Computed values

W₃Mo₃B₂P₂ (space group Amm2, no. 38), +2% (001) biaxial strain by PBEsol => electronic density of states near the Fermi level (within about 0.2 eV) 0.549 states/eV per atom, E(ε) − E(0) 13.45 meV atom⁻¹, average in-plane normal stress (+ tensile, − compressive) 8.381 GPa
Ga3AlN4 (space group Pmc21), +3% uniaxial strain along [100], other dimensions held by PBE => E(ε) − E(0) 10.15 meV atom⁻¹, σ (uniaxial, tension positive) 9.378 GPa